Calculated properties

crystal; system; functional; remark; result
tantalum substituted for copper at the (112)[1-10] symmetrical tilt grain boundary in theta-CuAl2; solute on the Cu site 0.2 Å away from the interface plane, boundary area of 0.83 nm² per solute atom; r2SCAN; not checked against measurements; ΔE_seg from a substitutional site in bulk CuAl2 (negative = attractive) -1.05 eV
Co_Cu substitutional defect at the coincidence interface of θ-CuAl2(001) terminated by Al and two graphene layers; area per solute 1.08 nm², commensurate at 3:20 surface cells, twist angle of 15°, in-plane strains of 3.5% and -0.4% in the graphene; r²SCAN+rVV10; "not checked against measurements; an idealized interface, with no sites tried inside the graphene"; minimum segregation energy over all sites, relative to a substitutional site in bulk CuAl2 (negative if bound) -0.09 eV